Calculated properties

Task: estimate the GW (G0W0@PBE) result for CsNaCl2 (R-3m).
Answer: computed energy gap 7.17 eV

Q: What does optB86b-vdW give for tetragonal VAlN (P4/nmm, #129) (remark: doubtful: it includes the strain energy of another functional's geometry)?
A: The enthalpy of formation is -0.74 eV/atom.

Task: estimate the LDA result for hexagonal GaN (P6$_3$/mmc, #194).
Answer: compression modulus 178 GPa
Experiment gives GaN (hexagonal, P63mc) a bulk modulus of 188 GPa.

Q: What does PET-MAD-S 1.6 (machine-learned potential) give for tetragonal GeBi$_2$S$_2$Te$_2$ (I$\bar{4}$m2, #119) (pressurized to 4 GPa)?
A: The atomic volume is 26.3 Å³ per atom.